Simulation summary

Formula  Symmetry  Case  Theory  Remark  Result
gaseous AlCl(NMe2)  -  name: chloro(dimethylamido)aluminium  binary-encounter-Bethe (BEB) theory on G0W0 levels//ωB97X-D3(BJ)  not checked against measurements  electron kinetic energy at the ionisation cross-section peak (E_peak) 68 eV
C  Fd-3m  Li on C's site, charge -2, spin 1/2, about C3v symmetry, nucleus: C with 4 C at 1.53 to 1.55 Å, 5.19 Å from the atom with the most spin, mean of 3 alike  DD-PBE0 on HSE06 geometries  -  isotropic ¹³C hyperfine coupling constant 7.35 MHz; dipolar part of the ¹³C hyperfine interaction, (A∥ − A_iso)/2 1.13 MHz; atomic spin population (Voronoi partitioning) 0.008 electrons
defective CaTiO₃ in the perovskite structure with 1 Ca vacancy and 1 Ti-site W per 8 f.u.  -  relaxed to zero stress, lowest-energy configuration sampled, SG P1  r²SCAN+rVV10  not checked against measurements  effective co-ordination number of titanium 5.8; maximum displacement d_max of Ti from its ideal site 0.15 Å; mean bond distance around W 1.909 Å; shortest W–ligand distance 1.853 Å; effective co-ordination number of tungsten 5.9; maximum displacement d_max of W from its ideal site 0.09 Å
gaseous PbI2  -  name: lead diiodide  G0W0@ωB97X-D3(BJ)//ωB97X-D3(BJ)  not checked against measurements  binding energy of occupied level 8, counted from the highest, with levels of like energy grouped 21.1 eV